First-principles data

Al4P3As [P-4m2], +2% (001) biaxial strain, out-of-plane dimension fixed by rSCAN => energy relative to the unstrained structure 9.855 meV per atom, mean biaxial stress (tension positive) 3.636 GPa